Calculated properties

We ran DFT (r2SCAN) on hexagonal YSc2Al6 [P6/mmm] and found that its Re εr at 633 nm wavelength is 2.4 and its Im(ε) at 633 nm is 21. We ran DFT (r2SCAN) on monoclinic Sc4SbAsTe2 [P2/m] and found that its Re εr at 633 nm wavelength is 6.7 and its Im(ε) at 633 nm is 8.5. When hexagonal Hf2In [P63/mmc] is calculated with DFT (r2SCAN), the Re εr at 633 nm wavelength is 5.4 and the Im(ε) at 633 nm is 17. When hexagonal Ti6GaAs2 [P-62m] is calculated with DFT (r2SCAN), the Re εr at 633 nm wavelength is -7.3 and the Im(ε) at 633 nm is 18. When orthorhombic TiTa3W4 [Immm] is calculated with DFT (r2SCAN), the Re εr at 633 nm wavelength is 0.11 and the Im(ε) at 633 nm is 22. When orthorhombic CaFe2Al [Pmma] is calculated with DFT (r2SCAN), the Re εr at 633 nm wavelength is -3.4 and the Im(ε) at 633 nm is 17. We ran DFT (r2SCAN) on tetragonal HfTiMnFe [P4mm] and found that its Re εr at 633 nm wavelength is 2.1 and its Im(ε) at 633 nm is 14. When orthorhombic Sc6Ru5In [Immm] is calculated with DFT (r2SCAN), the Re εr at 633 nm wavelength is -1.0 and the Im(ε) at 633 nm is 15. We ran DFT (r2SCAN) on SrMg5Zn3 [Cmcm] and found that its Re εr at 633 nm wavelength is -17 and its Im(ε) at 633 nm is 17. When AgGa2Al6 [C2/c] is calculated with DFT (r2SCAN), the Re εr at 633 nm wavelength is -42 and the Im(ε) at 633 nm is 33. When orthorhombic Sr3Cu3Zn [Cmcm] is calculated with DFT (r2SCAN), the Re εr at 633 nm wavelength is -10 and the Im(ε) at 633 nm is 11. We ran DFT (r2SCAN) on rhombohedral Ag2GaAl4 [R-3m] and found that its Re εr at 633 nm wavelength is -28 and its Im(ε) at 633 nm is 25. We ran r2SCAN+rVV10 on trigonal W3MoTe2Se2S4 [P3m1] and found that its Re εr at 633 nm wavelength is 17 and its Im(ε) at 633 nm is 7.8. When Hf6ZnSe2 [P-62m] is calculated with DFT (r2SCAN), the Re εr at 633 nm wavelength is -1.9 and the Im(ε) at 633 nm is 28. When BaIn3 [Cmcm] is calculated with DFT (r2SCAN), the Re εr at 633 nm wavelength is -3.4 and the Im(ε) at 633 nm is 33. When PtAl3 [P21/m] is calculated with DFT (r2SCAN), the Re εr at 633 nm wavelength is -3.8 and the Im(ε) at 633 nm is 24. We ran DFT (r2SCAN) on tetragonal SrCaMg [I4mm] and found that its Re εr at 633 nm wavelength is -8.9 and its Im(ε) at 633 nm is 5.5. When ScMn2Ni9 [P4/mmm] is calculated with DFT (r2SCAN), the Re εr at 633 nm wavelength is 9.3 and the Im(ε) at 633 nm is 30. We ran DFT (r2SCAN) on SrCaGa2Al2 [P-3m1] and found that its Re εr at 633 nm wavelength is -1.9 and its Im(ε) at 633 nm is 18. When cubic Sc6Co7Al16 [Fm-3m] is calculated with DFT (r2SCAN), the Re εr at 633 nm wavelength is 5.0 and the Im(ε) at 633 nm is 17. When tetragonal La2Pd2Ag [P4/mbm] is calculated with DFT (r2SCAN), the Re εr at 633 nm wavelength is -3.5 and the Im(ε) at 633 nm is 14. We ran DFT (r2SCAN) on orthorhombic Ba3In3Sn8 [Immm] and found that its Re εr at 633 nm wavelength is -9.3 and its Im(ε) at 633 nm is 21. When MnNi7 [Fm-3m] is calculated with DFT (r2SCAN), the Re εr at 633 nm wavelength is -8.8 and the Im(ε) at 633 nm is 19. We ran DFT (r2SCAN) on rhombohedral Co3Al4 [R-3m] and found that its Re εr at 633 nm wavelength is -4.5 and its Im(ε) at 633 nm is 15.